With r²SCAN, we obtain for Sr₄Si₄C₃ [P2₁] (temperature: 400) a lattice thermal conductivity along c at 400 K by the Boltzmann equation in r2SCAN of 0.48 W/(m K).